r2SCAN run on YScAgCu [P4mm], Pd_Cu center, 1/8 substitution finished: a-axis length = 3.418 Å, unit cell dimension c = 6.962 Å, average distance from the impurity site to the 13 nearest atoms = 3.105 Å, relative variation of the volume per atom = 0.324 %
MACE-MPA-0 (machine-learned potential) run on Cd4Se3Te [Pm], P_Se center (site 3 of 3), 1/12 substitution finished: substitution energy = 1.19 eV
BEEF-vdW run on Ta5Al3C [P-31m], In_Al center, 1/18 substitution (remark: doubtful: it includes the strain energy of another functional's geometry) finished: substitution energy = 1.54 eV
r2SCAN run on MgSc3Au2 [P4/mmm], neutral Au_Sc center (14-fold site), 54-atom supercell, elemental reference states finished: energy of formation = 0.21 eV
AM05 run on matlockite-type BaFI [P4/nmm], (100) facet, 6.9 Å thick finished: IP = 4.47 eV
HSE12s run on Ti4In2C [I4_1/amd], (001) facet, 19.1 Å thick finished: calculated energy gap = 0.00 eV
HSE06 run on Rh2CuAgAl8 [P-1], neutral O_i center, 24-atom supercell, elemental reference states (remark: doubtful: it includes the strain energy of another functional's geometry) finished: energy of formation = -2.76 eV
r2SCAN run on SnSiGe2 [P-4m2], P_Ge center (next to 4 Si), 1/16 substitution finished: a-axis length = 4.131 Å, unit cell dimension c = 11.53 Å, average distance from the impurity site to the 4 nearest atoms = 2.377 Å, relative variation of the volume per atom = -0.823 %
PBEsol run on Pd9Te16N2 [P1], intermediate pair finished: DOS near E_F (about ±0.4 eV) = 0.479 states/eV per atom, pair binding energy (negative = bound) = -0.257 eV
r2SCAN run on Ca3GaO [Pm-3m], Ge_Ga center, 1/8 substitution finished: a-axis length = 4.764 Å, average distance from the impurity site to the 12 nearest atoms = 3.338 Å, relative variation of the volume per atom = -0.658 %
LAK run on ZrGaAl2 [P4/mmm], neutral Zr_i center, 32-atom supercell, elemental reference states (remark: doubtful: it includes the strain energy of another functional's geometry) finished: energy of formation = 2.81 eV
r2SCAN run on TaTiSi2 [R-3m], (11-20) surface, 5.4 Å film finished: surface energy σ = 1.99 J m-2
HSE06+D3(BJ) run on W2SeTe3 [Pm], freestanding sheet, layer count 4 (remark: doubtful) finished: E_vac − E_F = 4.47 eV
r2SCAN run on Co7Ge2Si2 [P3m1] finished: DOS near E_F (about ±0.4 eV) = 0.843 states/eV per atom, spin polarization near E_F = -45.67 %, maximum local spin moment = 1.593 μ_B
HSE12s run on Pd3Au2In2Sn [R3m], Pt substituting for Pd (next to 4 Au, 4 In and 3 Pd), 16.7% Pt finished: DOS near E_F (about ±0.4 eV) = 0.288 states/eV per atom
PBEsol run on Bi2S2Te [Fmmm] finished: atomic volume = 26.8 Å³ per atom
PBEsol run on MgLa2VO6 [R-3], (11-20) facet, 8.3 Å thick finished: surface energy σ = 1.10 J m-2
PET-OMat-S (machine-learned potential) run on MnRu5Ga4 [P4/mmm] finished: bulk modulus B = 193 GPa
WC run on BeGaAlSe4 [I-4], neutral V_Al center, supercell of 56 atoms finished: total spin magnetic moment of the cell = 2.99 μ_B, maximum local spin moment = 0.236 μ_B
r2SCAN run on In2BP3 [I-4m2], (100) facet, 5.6 Å thick finished: mean nearest-neighbor separation = 2.270 Å, z_max − z_min of the slab's atomic positions = 4.596 Å, smallest interatomic separation = 1.931 Å
r2SCAN run on Au3Ag [I4/mmm], In_Au center (site 1 of 2), 1/24 substitution finished: DOS near E_F (about ±0.4 eV) = 0.269 states/eV per atom
r2SCAN run on Sc2Pd5Au5 [C2/m], Cu_Au center (next to 4 Au, 6 Pd and 2 Sc), 1/15 substitution finished: DOS near E_F (about ±0.4 eV) = 0.302 states/eV per atom
PBEsol run on Pb2FeNbO6 [I4/mmm] (remark: not the ground state) finished: a-axis length = 5.633 Å, unit cell dimension c = 7.952 Å
r2SCAN run on LaPdCuSn2 [P4/nmm] finished: atomic volume = 22.1 Å³ per atom